First-principles data

Compound	Symmetry	expt.	Method	Result
stannite Cu2ZnSiTe4	I-42m, No. 121	density = 5.77 g/cm³ (stannite, 300 K, X-ray)	r2SCAN+rVV10	ρ 5.80 g/cm3; ΔE vs. competing phases 9 meV atom⁻¹; crystal binding energy relative to isolated atoms 3.30 eV/atom
Hf3Tc3BeGe2	P-62m	-	PBEsol	ρ 11.80 g/cm3; electronic DOS g(EF) 0.79 per eV per atom
trigonal Cs2SeF6	P-3m1, No. 164	-	r2SCAN+rVV10	ρ 4.63 g/cm3; ΔE vs. competing phases -12 meV atom⁻¹; crystal binding energy relative to isolated atoms 3.53 eV/atom
NbBeB	Pmma	-	r2SCAN	ρ 6.17 g/cm3; ΔE vs. competing phases 94 meV atom⁻¹; crystal binding energy relative to isolated atoms 6.10 eV/atom; electronic DOS g(EF) 0.12 per eV per atom
Mg9Se8I2	P-3m1	-	r2SCAN	ρ 4.24 g/cm3; ΔE vs. competing phases 35 meV atom⁻¹; crystal binding energy relative to isolated atoms 3.41 eV/atom
Ca4Tl3F2	I4/mmm	-	r2SCAN+rVV10	ρ 6.39 g/cm3; ΔE vs. competing phases 33 meV atom⁻¹; crystal binding energy relative to isolated atoms 3.72 eV/atom; electronic DOS g(EF) 0.46 per eV per atom
cubic ZrRhBe2	Fm-3m, No. 225	-	r2SCAN	ρ 6.90 g/cm3; ΔE vs. competing phases 152 meV atom⁻¹; crystal binding energy relative to isolated atoms 5.13 eV/atom; electronic DOS g(EF) 0.33 per eV per atom
NbBO4	I41/a	NbBO4 (zircon type, I41/amd): density = 5.27 g/cm³ (X-ray density)	r2SCAN	ρ 5.68 g/cm3; ΔE vs. competing phases 196 meV atom⁻¹; crystal binding energy relative to isolated atoms 6.60 eV/atom
orthorhombic La2B3N3	Imm2, No. 44	-	r2SCAN	ρ 5.58 g/cm3; ΔE vs. competing phases 191 meV atom⁻¹; electronic DOS g(EF) 0.22 per eV per atom
orthorhombic Mg6SbP2	Immm, No. 71	-	r2SCAN	ρ 2.66 g/cm3; ΔE vs. competing phases 304 meV atom⁻¹; crystal binding energy relative to isolated atoms 2.47 eV/atom; electronic DOS g(EF) 0.34 per eV per atom
rhombohedral La3Ni2Ge2P	R-3m, No. 166	-	r2SCAN	ρ 6.45 g/cm3; ΔE vs. competing phases 28 meV atom⁻¹; crystal binding energy relative to isolated atoms 5.03 eV/atom; electronic DOS g(EF) 0.78 per eV per atom
tetragonal RbPbBr3	P4/mbm, No. 127	-	r2SCAN+rVV10	ρ 4.63 g/cm3; ΔE vs. competing phases 41 meV atom⁻¹; crystal binding energy relative to isolated atoms 3.09 eV/atom
rhombohedral Cu3ZnS8	R-3, No. 148	-	r2SCAN	ρ 4.30 g/cm3; ΔE vs. competing phases 57 meV atom⁻¹; crystal binding energy relative to isolated atoms 3.32 eV/atom; electronic DOS g(EF) 0.46 per eV per atom
orthorhombic PtSn4	Ccce, No. 68	-	r2SCAN	ρ 9.29 g/cm3; ΔE vs. competing phases 43 meV atom⁻¹; crystal binding energy relative to isolated atoms 3.96 eV/atom; electronic DOS g(EF) 0.29 per eV per atom
rhombohedral Na2TaVO6	R3, No. 146	-	r2SCAN	ρ 5.55 g/cm3; ΔE vs. competing phases 69 meV atom⁻¹; crystal binding energy relative to isolated atoms 5.81 eV/atom
trigonal TiNb2	P-3m1, No. 164	-	r2SCAN	ρ 7.31 g/cm3; crystal binding energy relative to isolated atoms 5.84 eV/atom; electronic DOS g(EF) 1.38 per eV per atom